Computed values

Within transition-state theory on ωB97M-V//r2SCAN+rVV10, bis(N,N'-diisopropylacetamidinato)manganese adsorbed on model SiOCH: methylated a-SiO2, 2.8 Si-CH3 nm⁻², 1.4 OH nm⁻² (1.45 nm² cell, gas at 10 Pa) (remark: not checked against measurements; one patch of a glass that a learned potential made; the slab may have a lower form) is found to have a log10 of the equilibrium fractional coverage by the intact molecule, ignoring reactions (250 °C) of -5.5.
Within transition-state theory on r2SCAN+rVV10, HfCl4 adsorbed on a full inhibitor layer of acetone (bound by acetone → C3H5O* + ½ H2; 4.7 per nm²), less one molecule per cell, on bare W(110) (1.48 nm² cell, gas at 10 Pa) (remark: not checked against measurements; with estimated vibrations) is found to have a log10 of the equilibrium fractional coverage by the intact molecule, ignoring reactions (250 °C) of -6.9.